DFT results

| Compound | Space group | Theory | Result |
|---|---|---|---|
| LiRa2ReO6 | Fm-3m | r²SCAN shifted to the HSE06 gap | long-wavelength refractive index 2.21; optical dielectric constant 4.87; RI at 589 nm 2.31; constringence 15; lowest photon energy with direct absorption coefficient α_dir ≥ 1 μm⁻¹ 3.65 eV; calculated absorption onset relative to the band gap 0.33 eV |
| CuAlTeS | Cc, monoclinic | r²SCAN shifted to the HSE06 gap | long-wavelength refractive index 2.64; optical dielectric constant 6.98; RI at 589 nm 2.86; static electronic birefringence 0.030; refractive-index anisotropy at 589 nm 0.027; lowest photon energy with direct absorption coefficient α_dir ≥ 1 μm⁻¹ 2.73 eV |
| KYbBi | P4/nmm, tetragonal | r²SCAN+rVV10 shifted to the HSE06 gap | long-wavelength refractive index 2.71; optical dielectric constant 7.33; RI at 589 nm 2.76; static electronic birefringence 0.206; refractive-index anisotropy at 589 nm 0.171; lowest photon energy with direct absorption coefficient α_dir ≥ 1 μm⁻¹ 1.35 eV |
| Ce2ICl5 | Pm, monoclinic | r²SCAN+U shifted to the HSE06 gap | long-wavelength refractive index 1.87; optical dielectric constant 3.50; RI at 589 nm 1.90; static electronic birefringence 0.059; refractive-index anisotropy at 589 nm 0.064; constringence 40 |
| C8H6AgN3 | P21/c, monoclinic | r²SCAN+rVV10 shifted to the HSE06 gap | long-wavelength refractive index 1.99; optical dielectric constant 3.95; RI at 589 nm 2.11; static electronic birefringence 0.061; refractive-index anisotropy at 589 nm 0.105; constringence 9.4 |
| SrGe2O3S2 | P21/c, monoclinic | r²SCAN shifted to the HSE06 gap | long-wavelength refractive index 1.95; optical dielectric constant 3.80; RI at 589 nm 2.00; static electronic birefringence 0.161; refractive-index anisotropy at 589 nm 0.178; constringence 27 |
| Cs2AgScCl6 | Fm-3m, cubic | r²SCAN+rVV10 shifted to the HSE06 gap | long-wavelength refractive index 1.79; optical dielectric constant 3.21; RI at 589 nm 1.83; constringence 34; lowest photon energy with direct absorption coefficient α_dir ≥ 1 μm⁻¹ 4.91 eV; calculated absorption onset relative to the band gap 0.02 eV |
| KBaNpS4 | I4mm, tetragonal | r²SCAN+rVV10 shifted to the HSE06 gap | long-wavelength refractive index 2.51; optical dielectric constant 6.30; RI at 589 nm 2.81; static electronic birefringence 0.118; refractive-index anisotropy at 589 nm 0.391; lowest photon energy with direct absorption coefficient α_dir ≥ 1 μm⁻¹ 1.56 eV |